DFT results

According to r2SCAN ΔSCF on r2SCAN+rVV10 geometries, a C atom (bonded to 3 H and Pt; one of 3 alike) of intact adsorbed Pt(MeCp)Me3 on pristine (0001) facet of α-phase Al2O3 (adsorption density 0.73 nm⁻²) (remark: its lab check passed, but had no case like this) has a core-level C 1s binding energy (from the vacuum level of the adsorbate-free surface, calibrated to one measured line) of 289.42 eV.
At the HSE06 on r2SCAN geometries level, an O atom (bonded to 1 In, 1 Ga and 2 Zn; to 1 Ga and 2 Zn without the defect; 1.94 Å from the defect) at an O vacancy (charge +2; the missing O was bonded to 2 In and 1 Zn; nearest metals Zn at 2.0 Å, In at 2.1 Å, In at 2.3 Å, Zn at 2.7 Å and Zn at 3.1 Å) in amorphous InGaZnO4 (remark: such values missed their lab check; a learned potential made the glass) shows a quadrupole coupling C_Q of ¹⁷O of -2.26 MHz.